First-principles data

Formula & Symmetry & Method & Remark & net magnetic moment μ [Bohr magnetons per atom] \\
\hline
ErNb4C5 & C2/m & DFT-r2SCAN & 4f moments left out & 0.00 \\
TaS (tantalum monosulfide) & P-6m2 & rev-vdW-DF2 & - & 0.00 \\
ErAlO3 (erbium orthoaluminate) & P6_3/mmc & DFT-r2SCAN & 4f moments left out & 0.00 \\
Si2P4O3F2 & C2 & r2SCAN+rVV10 & - & 0.00 \\
RbNaSO4 & Cm & r2SCAN+rVV10 & - & 0.00 \\
LiSr2PdH5 & Pmmm & r2SCAN+rVV10 & - & 0.00 \\
Ra2BiTaO6 & I4/m & DFT-r2SCAN & - & 0.00 \\
Ra2SiO4 & Pnma & DFT-r2SCAN & - & 0.00 \\
KICl2 (potassium iododichloride) & R-3m & DFT-r2SCAN & - & 0.00 \\
Sm3BiO7 & Cmcm & DFT-r2SCAN & 4f moments left out & 0.00 \\
TlPt2S3 & P-3m1 & DFT-HSE06 & - & 0.00 \\
RbAgTe & P2_13 & vdW-DF-cx & - & 0.00 \\
ScZr5 & P-62m & DFT-r2SCAN & - & 0.00 \\
zavaritskite (BiOF) & P4/nmm & DFT-HSE06 & - & 0.00 \\
Ca3PtO4 & C2/m & r2SCAN+rVV10 & - & 0.00 \\
LiZnVO4 (lithium zinc vanadate) & Cmcm & DFT-r2SCAN & - & 0.00 \\
δ-Ni2Al3 & P-3m1 & DFT-r2SCAN & - & 0.00 \\
elpasolite K2NaFeF6 & - & r2SCAN+U & - & 0.00 \\
Ca3Ga5 & Cmcm & DFT-r2SCAN & - & 0.00 \\
MgTi4C2Se & P-6m2 & DFT-r2SCAN & - & 0.00 \\
CsNbMoN4 & F-43m & DFT-r2SCAN & - & 0.00 \\
AlB2-type lutetium diboride & P6/mmm & DFT-r2SCAN & - & 0.00 \\
MgHCl & P4/nmm & DFT-r2SCAN & - & 0.00 \\
BiSn2Te2 & R3m & DFT-r2SCAN & - & 0.00 \\